r2SCAN predicts that HfK$_2$Se$_4$Sn (P2/m) (+3.38% shear strain between [100] and [010]) has an energy relative to the unstrained structure of 3.186 meV atom⁻¹ and a τ of 1.069 GPa.
TM gives Ag$_3$AsS$_4$ (I-42m) an E$_{form}$ of -0.02 eV per atom.
PBEsol gives HfK$_2$SnTe$_4$ (P2/m) a G$_{Hill}$ of 18.44 GPa, a Hill-averaged Young's modulus of 45.86 GPa, a largest normal-mode wavenumber at the simulation cell's Brillouin-zone center of 149.6 1/cm, a VRH Poisson's ratio of 0.243, a speed of sound (longitudinal, polycrystalline) of 3.134 km/s and a polycrystalline shear wave velocity of 1.825 km/s.
r2SCAN+rVV10 gives IrRh3 (I4/mmm) a volume per atom of 13.8 Å^3/atom.
r2SCAN+D3(BJ) predicts that ordered Mg$_{0.5}$Hg$_{0.25}$Zn$_{0.25}$S (P3m1) (at 4 GPa) has a volume per atom of 21.1 Å^3/atom.
r2SCAN predicts that C$_2$N$_3$Zr$_5$ (P-6m2) has a mean density of states in a window of roughly ±0.2 eV centred on E$_F$ of 0.437 states/eV per atom.
PBEsol gives SnTe$_4$Tl$_2$Zn$_2$ (C2/m) a computed E$_{gap}$ of 0.19 eV.
PET-OMat-S (machine-learned potential) gives Ag4Pd4Ge (I4/mmm) (remark: without LO-TO splitting) a maximum zone-center phonon frequency (no LO-TO splitting) of 177 1/cm.